DFT results

Calculations on ZrTe4 (P4/mcc) with Boltzmann equation in r²SCAN (remark: without scattering by electrons; metallic, and in good metals electrons carry most of the heat; the lattice part leaves out scattering by electrons, so may be too high) yield a κ_e at 300 K (Wiedemann–Franz, r2SCAN) of 8.10 W/(m K), a ratio of κ_L in the most conductive direction to that in the least conductive at 300 K (Boltzmann transport, r²SCAN) of 1.62, a lowest directional κ_L at 300 K (r2SCAN, phonon BTE) of 3.28 W/(m K) and a directionally averaged lattice contribution to the thermal conductivity at 300 K (DFT, r2SCAN) of 3.95 W/(m K).